Calculated properties

crystal, symmetry, system, theory, remark, result
ligand redistribution WH3Cl3(g) + BH3(g) → WH4Cl2(g) + BH2Cl(g), -, -, ωB97X-D3(BJ), -, ΔS of reaction at 1 bar and 298 K 25.7 J/(mol K); ΔZPE_rxn 1.7 kJ/mol
a regular Si-O bond near the interface of SiO2 on the polar faces of GaN, -, "1.4 Å into the amorphous SiO2 from interface 2, the N face, (000-1), of GaN against SiO2, total charge 0, reaction: Si-O + H2 → Si-H + H-O", r2SCAN+rVV10, one path at one site in one model; the bonds that change differ from those named; may include a change elsewhere in the stack; not checked against measurements, "IS energy referenced to the separated reactants, neutral site and gas-phase H2 -0.11 eV; apparent reaction barrier measured from the isolated neutral site and gaseous H2 2.88 eV; energy of the final state with respect to the neutral site plus free H2 1.64 eV"
α-cristobalite SiO2(101) with 4.9 single silanols per nm², -, "band of the rock of CH3 bonded to N (mixed with the antisymmetric N-C stretch of CH3 bonded to N; the 3rd highest in wavenumber of 3 such; 6 modes per cell) at the reacting site after the step O-H* + HfCp(NMe2)3 → O-Hf(NMe2)3* + CpH, 1.6 nm² cell", rev-vdW-DF2, not checked against measurements; the product may have lower forms, "integrated IR absorption intensity per cell, polarised along the surface normal 10 km/mol"
the reaction C2H4* + O* → CH2CH* + OH* on Ir(100), -, -, rev-vdW-DF2, -, "breaking C-H bond distance at the TS 1.38 angstrom; H···O distance in the TS geometry (bond making) 1.23 angstrom; absolute value of the transition-state imaginary frequency, frozen slab 1438 cm-1; transition-state net Bader charge of the adsorbate -0.76 e; change in forward activation energy on including zero-point energy -0.13 eV"
hydroxyl-covered monoclinic HfO2(-111) with OH densities of 2.3 nm⁻² (terminal) and 2.3 nm⁻² (bridging), -, "Zr atom (in C9H17N2Zr; bonded to 2 N and 5 C, and to 2 O of the surface) of the adsorbed product of the step O-H* + ZrCp(NMe2)3 → O-Zr(C5H5)(NMe2)2* + HNMe2, coverage 0.76 per nm²", r2SCAN+rVV10, the product may have lower forms, "height along the surface normal, measured from the adsorbate-free slab's topmost heavy atom 1.0 angstrom"
the gas-phase oxidative addition Mo(CO)5 + H2S → MoH(SH)(CO)5, -, -, transition-state theory with Eckart tunneling on r2SCAN-D4//ωB97X-D3(BJ), "the same calculation in ωB97M-V missed its lab check on rates; overstated, as the saddle lies below the reactants; may be far slower at low pressure", common logarithm of the high-pressure limiting rate coefficient in cm³ molecule⁻¹ s⁻¹ at 100 °C -13.3; common logarithm of the high-pressure limiting rate coefficient in cm³ molecule⁻¹ s⁻¹ at 200 °C -13.2; common logarithm of the high-pressure limiting rate coefficient in cm³ molecule⁻¹ s⁻¹ at 300 °C -13.0; common logarithm of the high-pressure limiting rate coefficient in cm³ molecule⁻¹ s⁻¹ at 400 °C -12.9
amorphous InGaZnO4 (a-InGaZnO4), -, "O atom (bonded to 1 In, 1 Ga and 1 Zn; 3.31 Å from the defect) at an O vacancy holding one H (charge -1; as H on metal; the missing O was bonded to 1 In, 1 Ga and 1 Zn; nearest metals Zn at 1.7 Å, In at 1.9 Å, Ga at 2.3 Å, Ga at 2.6 Å and Ga at 3.1 Å)", DFT (r2SCAN), "such values missed their lab check; a learned potential made the glass; it may ionize in a larger cell; metals trap two of the electrons, and in HSE06 such forms are almost never as stable as charge +1", nuclear quadrupole coupling constant C_Q of ¹⁷O 4.61 MHz; quadrupolar asymmetry 0.86
amorphous ZrO2 on amorphous Al2O3, -, Al atom (bonded to 1 H at 1.64 Å and 4 O at 1.82 to 1.92 Å; bonded to the added H; 2.5 Å into the amorphous Al2O3 from the interface) at interstitial H (charge -1; 3.1 Å into the amorphous Al2O3 from the interface) in a stack, r2SCAN ΔSCF on HSE06 geometries, atoms' shifts narrowly missed their lab check; one small model of the interface; includes a wider rearrangement of the stack; the frozen core made Al's shifts 12% off in test molecules, "ΔBE (Al 2p, same atom, with defect minus without) -0.97 eV"
Ru2Al3, I4/mmm, "Au migration by the vacancy mechanism, on Ru's site, paired with a vacancy of Ru", optB86b-vdW on r2SCAN geometries, not checked against measurements, "vacancy–solute binding energy, positive for attraction 0.27 eV"
clean Pd(111), -, "surface Pd atom (bonded to 2 H and 9 Pd; 0.1 Å above the adsorbate-free surface's top heavy atom) beside reacted H2 (split into 2 × H (on Pd)), coverage 0.95 per nm²", r2SCAN+rVV10, other products may be lower, shortest Pd–H bond 1.80 angstrom; distance from Pd to its farthest bonded H neighbor 1.82 angstrom; Pd-Pd bond length (min) 2.75 angstrom; Pd-Pd bond length (max) 2.82 angstrom
O interstitial near the amorphous Al2O3/amorphous In3GaZn2O8 interface, -, "3.6 Å into the amorphous Al2O3 from interface 1, bonded to 1 Al + 1 In + 1 O at charge +1, bonded to 3 Al at charge -2", DFT (r2SCAN), one site in one model; a metastable level in HSE06; the glass itself may hold the carrier; not converged with the cell's size; the same calculation in HSE06 missed its lab check, "Et − Ev (0/-1), a-In3GaZn2O8 0.75 eV; Et − Ev (-1/-2), a-In3GaZn2O8 0.91 eV"
clean Cu(100), -, "band of the symmetric C-H stretch of CH3 bonded to Si (3 modes per cell) at the reacting site after the step SiMe3(NMe2) → SiMe3* + NMe2*, 1.0 nm² cell", DFT-PBEsol, not checked against measurements; the product may have lower forms, "integrated IR absorption intensity per cell, polarised along the surface normal 11 km/mol"